First-principles data

Q: What does optB88-vdW//r2SCAN+rVV10 give for the reaction Cu(dmap)2 → Cu(dmap)* + dmap* (Cu(dmap)2 = bis(1-dimethylamino-2-propoxo)copper) on bare TiN(100) (1.78 nm² cell) (remark: not checked against measurements; a structure isn't fully relaxed)?
A: The reaction energy (from the separated reactants to the adsorbed products) is -4.14 eV.

Task: estimate the transition-state theory on ωB97M-V//r2SCAN+rVV10 result for the reaction RuCp2 → Ru(C5H5)* + C5H5* (RuCp2 = bis(cyclopentadienyl)ruthenium) on bare amorphous HfO2 (1.19 nm² cell, gas at 10 Pa) (remark: r2SCAN+rVV10 missed its lab check on sticking probabilities; an approximate top, which may be no true saddle; one patch of a glass that a learned potential made; the product can fall back, so it assumes a further step that takes 1 s).
Answer: log10 of the net rate per site in s⁻¹, ignoring competing reactions (150 °C) -8.5, log10 of the net rate per site in s⁻¹, ignoring competing reactions (250 °C) -6.1, log10 of the net rate per site in s⁻¹, ignoring competing reactions (350 °C) -6.7 and log10 of the net rate per site in s⁻¹, ignoring competing reactions (450 °C) -7.5

Task: estimate the transition-state theory on optB88-vdW//r2SCAN+rVV10 result for tetrakis(dimethylamido)hafnium adsorbed on a full inhibitor layer of pinacolborane (bound by HBpin → BC6H12O2* + ½ H2; 2.7 per nm²), less one molecule per cell, on W (110), bare (1.48 nm² cell, gas at 10 Pa) (remark: not checked against measurements; with estimated vibrations).
Answer: log10 of the equilibrium fractional coverage by the intact molecule, ignoring reactions (250 °C) -2.9

Task: estimate the transition-state theory on ωB97M-V//r2SCAN+rVV10 result for the reaction Ru(tmm)(CO)3 → Ru(tmm)(CO)2* + CO (Ru(tmm)(CO)3 = tricarbonyl(trimethylenemethane)ruthenium) at a full inhibitor layer of phenol (bound by phenol + OH* → C6H5O* + H2O; 4.1 per nm²), less one molecule per cell, on amorphous SiO2 with 4.1 OH per nm² (1.45 nm² cell, gas at 10 Pa) (remark: not checked against measurements; from a constrained structure, not a true saddle; one patch of a glass that a learned potential made; the constraint may raise the top; the slab has a lower form; with estimated vibrations).
Answer: log10 of the rate constant of the reaction from the adsorbed state in s⁻¹ (250 °C) -10.5

Task: estimate the r2SCAN+rVV10 result for the reaction Hf(NEtMe)4 → C12H31HfN4* + H* (by C-H scission; Hf(NEtMe)4 = tetrakis(ethylmethylamido)hafnium) on Ru(0001) at full monolayer H* coverage on fcc sites (1.01 nm² cell) (remark: not checked against measurements).
Answer: reaction energy (from the separated reactants to the adsorbed products, with the surface annealed) -0.79 eV